DFT results

AlNi (C2/m), +3% biaxial strain in the (001) plane, other dimensions held / DFT-r2SCAN / density of states within about 0.2 eV of the Fermi energy 0.426 states/eV per atom / strain energy 24.43 meV per atom / direction-averaged in-plane stress σ$_{ip}$ (positive for tension) 9.809 GPa
Hf-Co-Cu-Au compound Hf$_{6}$Co$_{4}$Cu$_{5}$Au (Amm2, no. 38), at 16 GPa / DFT (LDA) / density of states within about 0.4 eV of the Fermi energy 0.685 states/eV per atom
NpCl$_{3}$ (neptunium trichloride) (P6$_{3}$/m, no. 176) / HISS / magnetic moment per atom 1.00 Bohr magnetons per atom
Li$_{3}$NbS$_{3}$Se (R3m, no. 160) / DFT-HSE06 / volume 28.8 Å3/atom